Calculated properties

[r2SCAN meta-GGA] Ta2RhC (R-3m), neutral Ta vacancy, 28-atom cell, from the pure elements: E_f = 3.45 eV
[r2SCAN meta-GGA] RuTiBa₂O₆ (I4/mmm), neutral titanium antisite on the barium site (Ti_Ba), 30-atom supercell, referenced to the pure elements: E_f = 1.69 eV
[r²SCAN+SOC] LaYAuZn (P4mm), neutral Au interstitial, 32-atom cell, from the pure elements (remark: doubtful: it includes the strain energy of another functional's geometry): E_f = 0.10 eV
[r²SCAN+rVV10] BiSeBr, neutral Se vacancy in a sheet, 36-atom cell, from the pure elements (remark: doubtful: it includes the strain energy of another functional's geometry): E_f = 2.14 eV
[PET-MAD-S 1.6 (machine-learned potential)] ScSeS (P1̄), neutral sulfur vacancy (V_S), 36-atom supercell, referenced to the pure elements: E_f = 2.54 eV
[DFT (PBEsol)] InIr₃B (Pm3̄m), neutral indium vacancy (V_In), 40-atom supercell, referenced to the pure elements: E_f = 2.94 eV
[vdW-DF-cx] Co₄FeZr (F4̄3m), neutral iron vacancy (V_Fe), 24-atom supercell, referenced to the pure elements (remark: doubtful: it includes the strain energy of another functional's geometry): E_f = 2.13 eV
[PET-OMat-S+D3(BJ) (machine-learned potential)] Al₃Ga₃Nb₂ (P4̄m2), neutral gallium antisite on the niobium site (Ga_Nb), 32-atom supercell, referenced to the pure elements: E_f = 2.78 eV